First-principles data

O-covered CoSi₂(111), Si-Co-Si trilayer terminated (3.6 O per nm², starting from the bare surface), removal of one surface atom as SiO(g), surface area of 1.10 nm² per cell by rev-vdW-DF2//r2SCAN+rVV10 (remark: not checked against measurements; a rebuilt layer, which a real surface needn't reach; an upper bound) → removal energy (at the easiest site found, with any ligands taken from the surface) 4.18 eV
Si₀.₅Ge₀.₅(100)-(2×1), with one H on each dimer atom, after adsorbing 3.3 HCl per nm², removal of one surface atom as SiCl4(g), surface area of 1.23 nm² per cell by rev-vdW-DF2//r2SCAN+rVV10 (remark: not checked against measurements; a rebuilt layer, which a real surface needn't reach; an upper bound; one random arrangement of the alloy) → removal energy (at the easiest site found, with any ligands taken from the surface) 1.90 eV
GaN(0001), with OH on three in four of the top Ga atoms and H2O on the rest, after replacing 8.6 OH per nm² by Br, removal of one surface atom as GaBr3(g), 1.05 nm² cell by rev-vdW-DF2//r2SCAN+rVV10 (remark: not checked against measurements; a rebuilt layer, which a real surface needn't reach; an upper bound; the polar slab has an unscreened field; the starting surface has a lower form) → removal energy (at the easiest site found, with any ligands taken from the surface) 2.77 eV
C(100)-(2×1):H diamond, one H per dimer atom, loaded with 2.0 adsorbed HF per nm², removal of one surface atom as CH2(g), surface area of 1.01 nm² per cell by r2SCAN+rVV10 (remark: not checked against measurements; a rebuilt layer, which a real surface needn't reach; an upper bound) → removal energy (at the easiest site found, with any ligands taken from the surface) 5.95 eV
initially bare Ag(111), after adsorbing 6.9 Br per nm², removal of one surface atom as AgBr(g), 0.86 nm² cell by rev-vdW-DF2//r2SCAN+rVV10 (remark: not checked against measurements; a rebuilt layer, which a real surface needn't reach; an upper bound) → removal energy (at the easiest site found, with any ligands taken from the surface) 1.91 eV
initially clean α-Al₂O₃(1-102) surface with 8.2 O atoms per nm² each replaced by 2 F, removal of one surface atom as AlF3(g), surface area of 1.22 nm² per cell by r2SCAN+rVV10 (remark: not checked against measurements; a rebuilt layer, which a real surface needn't reach; an upper bound) → removal energy (at the easiest site found, with any ligands taken from the surface) 4.10 eV
α-quartz SiO2(10-10) with 7.6 vicinal silanols per nm², after adsorbing 4.6 HF per nm², removal of one surface atom as H2O(g), surface area of 1.31 nm² per cell by HSE06//r2SCAN+rVV10 (remark: not checked against measurements; an upper bound) → removal energy (at the easiest site found, with any ligands taken from the surface) 0.50 eV
initially bare TiO₂-terminated tetragonal SrTiO₃(001) surface with 2 F in place of each of 9.9 O per nm², removal of one surface atom as TiF4(g), surface area of 1.21 nm² per cell by r2SCAN+rVV10 (remark: not checked against measurements; a rebuilt layer, which a real surface needn't reach; an upper bound; the slab may be too thin) → removal energy (at the easiest site found, with any ligands taken from the surface) 3.70 eV
Si(100)-(2×1):Br (one Br on each dimer atom) with 6.8 Br per nm² replaced by F, removal of one surface atom as SiF4(g), surface area of 1.18 nm² per cell by HSE06//r2SCAN+rVV10 (remark: not checked against measurements; an upper bound) → removal energy (at the easiest site found, with any ligands taken from the surface) 4.15 eV
niobium (110) surface, bare before adsorption, with 13.0 × 10¹⁴ I atoms/cm² adsorbed, removal of one surface atom as NbI5(g), surface area of 0.92 nm² per cell by RPBE//r2SCAN+rVV10 (remark: not checked against measurements; a rebuilt layer, which a real surface needn't reach; an upper bound) → removal energy (at the easiest site found, with any ligands taken from the surface) -0.85 eV
initially bare Rh(111), after adsorbing 16.1 Br per nm², removal of one surface atom as RhBr2(g), 0.75 nm² cell by r2SCAN+rVV10 (remark: not checked against measurements; a rebuilt layer, which a real surface needn't reach; an upper bound; r2SCAN+rVV10's magnetism here may be an artefact) → removal energy (at the easiest site found, with any ligands taken from the surface) 3.45 eV
GaAs (110) surface, bare before adsorption, with 17.7 × 10¹⁴ Cl atoms/cm² adsorbed, removal of one surface atom as GaCl3(g), surface area of 1.35 nm² per cell by r2SCAN+rVV10 (remark: not checked against measurements; a rebuilt layer, which a real surface needn't reach; an upper bound) → removal energy (at the easiest site found, with any ligands taken from the surface) 0.83 eV